Calculated properties

DFT (r2SCAN) predicts that tetragonal BeNbPt2 in #123 has a colour CIELAB (L*) of 82, a colour CIELAB (a*) of -4, a colour CIELAB (b*) of 9 and a colour CIELAB (C*) of 10.

DFT (r2SCAN) gives hexagonal Au6Ba2Sn3 in #189 a colour CIELAB (L*) of 74, a colour CIELAB (a*) of 7, a colour CIELAB (b*) of 1 and a colour CIELAB (C*) of 7.

DFT (r2SCAN) predicts that monoclinic Ga4Rh2Y3 in #12 has a colour CIELAB (L*) of 78, a colour CIELAB (a*) of 3, a colour CIELAB (b*) of 6 and a colour CIELAB (C*) of 6.

DFT (r2SCAN) gives orthorhombic CuNiZn2 in #65 a colour CIELAB (L*) of 80, a colour CIELAB (a*) of 2, a colour CIELAB (b*) of 5 and a colour CIELAB (C*) of 6.

r²SCAN+rVV10 predicts that orthorhombic BaBi3Pt in #31 has a colour CIELAB (L*) of 76, a colour CIELAB (a*) of 1, a colour CIELAB (b*) of 0.00 and a colour CIELAB (C*) of 1.

DFT (r2SCAN) predicts that hexagonal Ni2SbY in #194 has a colour CIELAB (L*) of 69, a colour CIELAB (a*) of 1, a colour CIELAB (b*) of 1 and a colour CIELAB (C*) of 1.

DFT (r2SCAN) predicts that Ru2PdGa3 in P4/mmm has a colour CIELAB (L*) of 71, a colour CIELAB (a*) of -1, a colour CIELAB (b*) of -3 and a colour CIELAB (C*) of 3.

DFT (r2SCAN) predicts that rhombohedral AlCrFeMn in #160 has a colour CIELAB (L*) of 80, a colour CIELAB (a*) of -2, a colour CIELAB (b*) of 4 and a colour CIELAB (C*) of 4.

DFT (r2SCAN) gives rhombohedral MgPd8Sr3 in #160 a colour CIELAB (L*) of 79, a colour CIELAB (a*) of 2, a colour CIELAB (b*) of 5 and a colour CIELAB (C*) of 5.

DFT (r2SCAN) predicts that monoclinic Ir2SnSr2 in #15 has a colour CIELAB (L*) of 73, a colour CIELAB (a*) of 0.00, a colour CIELAB (b*) of 0.00 and a colour CIELAB (C*) of 0.00.

DFT (r2SCAN) predicts that orthorhombic GaSiSr in #47 has a colour CIELAB (L*) of 66, a colour CIELAB (a*) of -3, a colour CIELAB (b*) of -11 and a colour CIELAB (C*) of 12.

DFT (r2SCAN) predicts that cubic Ca12SrZn6 in #204 has a colour CIELAB (L*) of 87, a colour CIELAB (a*) of 1, a colour CIELAB (b*) of 0.00 and a colour CIELAB (C*) of 2.

DFT (r2SCAN) predicts that monoclinic Ag3Mg2 in #12 has a colour CIELAB (L*) of 84, a colour CIELAB (a*) of 3, a colour CIELAB (b*) of -5 and a colour CIELAB (C*) of 6.

DFT (r2SCAN) gives orthorhombic La4Pt7 in #21 a colour CIELAB (L*) of 71, a colour CIELAB (a*) of -2, a colour CIELAB (b*) of -1 and a colour CIELAB (C*) of 2.

DFT (r2SCAN) gives tetragonal CuY4Zn3 in #123 a colour CIELAB (L*) of 74, a colour CIELAB (a*) of 1, a colour CIELAB (b*) of 2 and a colour CIELAB (C*) of 2.

DFT (r2SCAN) gives orthorhombic AgPd3 in #65 a colour CIELAB (L*) of 84, a colour CIELAB (a*) of 0.00, a colour CIELAB (b*) of 4 and a colour CIELAB (C*) of 4.

DFT (r2SCAN) predicts that ReGa4 in Im-3m has a colour CIELAB (L*) of 67, a colour CIELAB (a*) of -7, a colour CIELAB (b*) of -10 and a colour CIELAB (C*) of 12.

DFT (r2SCAN) predicts that tetragonal AgAl2AuLa in #119 has a colour CIELAB (L*) of 77, a colour CIELAB (a*) of 1, a colour CIELAB (b*) of 2 and a colour CIELAB (C*) of 2.

DFT (r2SCAN) gives tetragonal NiNpSi3 in #107 a colour CIELAB (L*) of 78, a colour CIELAB (a*) of 1, a colour CIELAB (b*) of 0.00 and a colour CIELAB (C*) of 1.

DFT (r2SCAN) predicts that rhombohedral Au12La2Pd5 in #166 has a colour CIELAB (L*) of 79, a colour CIELAB (a*) of -1, a colour CIELAB (b*) of 2 and a colour CIELAB (C*) of 2.

DFT (r2SCAN) gives monoclinic InSn3 in #11 a colour CIELAB (L*) of 93, a colour CIELAB (a*) of 0.00, a colour CIELAB (b*) of 0.00 and a colour CIELAB (C*) of 0.00.

DFT (r2SCAN) gives hexagonal ordered BaMg1.5Cd0.5 in #194 a colour CIELAB (L*) of 82, a colour CIELAB (a*) of 4, a colour CIELAB (b*) of 2 and a colour CIELAB (C*) of 4.

DFT (r2SCAN) predicts that Hf2Mn in P-3m1 has a colour CIELAB (L*) of 79, a colour CIELAB (a*) of 1, a colour CIELAB (b*) of 5 and a colour CIELAB (C*) of 5.

DFT (r2SCAN) predicts that monoclinic AuBa2Sn in #11 has a colour CIELAB (L*) of 71, a colour CIELAB (a*) of -7, a colour CIELAB (b*) of 8 and a colour CIELAB (C*) of 11.

DFT (r2SCAN) gives ScZr3Sb2 in I4mm a colour CIELAB (L*) of 74, a colour CIELAB (a*) of 3, a colour CIELAB (b*) of 8 and a colour CIELAB (C*) of 8.

DFT (r2SCAN) predicts that tetragonal AgCaGa2Zn in #119 has a colour CIELAB (L*) of 79, a colour CIELAB (a*) of 6, a colour CIELAB (b*) of 3 and a colour CIELAB (C*) of 7.

DFT (r2SCAN) gives hexagonal ThZn2 in #191 a colour CIELAB (L*) of 87, a colour CIELAB (a*) of -2, a colour CIELAB (b*) of 2 and a colour CIELAB (C*) of 2.

DFT (r2SCAN) gives tetragonal Al3Cu4Mg in #123 a colour CIELAB (L*) of 88, a colour CIELAB (a*) of -1, a colour CIELAB (b*) of -2 and a colour CIELAB (C*) of 2.

DFT (r2SCAN) gives hexagonal Hf in #194 a colour CIELAB (L*) of 76, a colour CIELAB (a*) of 3, a colour CIELAB (b*) of 0.00 and a colour CIELAB (C*) of 3.

DFT (r2SCAN) predicts that GdP in Fm-3m has a colour CIELAB (L*) of 66, a colour CIELAB (a*) of 2, a colour CIELAB (b*) of 0.00 and a colour CIELAB (C*) of 2.

DFT (r2SCAN) predicts that orthorhombic Ca5Pd6Sn in #71 has a colour CIELAB (L*) of 81, a colour CIELAB (a*) of 2, a colour CIELAB (b*) of 12 and a colour CIELAB (C*) of 12.

DFT (r2SCAN) gives orthorhombic Ni2S in #36 a colour CIELAB (L*) of 74, a colour CIELAB (a*) of 1, a colour CIELAB (b*) of -3 and a colour CIELAB (C*) of 3.